{"compound": "CdZn5STe4Se", "space_group": "Cm", "method": "LAK", "remark": "doubtful: it includes the strain energy of another functional's geometry", "excess enthalpy over a mechanical mixture of Cm CdZn5SSe5 and Cm CdZn5STe5 [meV atom⁻¹]": 14.12}